Within PET-OMat-S (machine-learned potential), the (10-10) face of Ca6NiAs2 in No. 189 (20.4-Å-thick slab) is found to have a surface energy γ of 0.35 J m⁻².